Calculated properties

gas-phase reaction Zr(CH3O)(MeCp)2(CH3) → Zr(HCHO)(MeCp)2 + CH4; rev-vdW-DF2//PBE0-D3(BJ) (remark: not checked against measurements); molar enthalpy of reaction at 298 K: 73.9 kJ/mol
the gas-phase ligand exchange TiF4 + SiH2I2 → TiF3I + SiH2FI; ωB97M-V//ωB97X-D3(BJ) (remark: not checked against measurements); enthalpy change from reactants to products at 298 K: -9.6 kJ/mol; reaction Gibbs energy ΔrG at 100 °C and 1 bar: -16.3 kJ/mol; reaction Gibbs energy ΔrG at 200 °C and 1 bar: -18.2 kJ/mol; reaction Gibbs energy ΔrG at 300 °C and 1 bar: -20.0 kJ/mol; reaction Gibbs energy ΔrG at 400 °C and 1 bar: -21.8 kJ/mol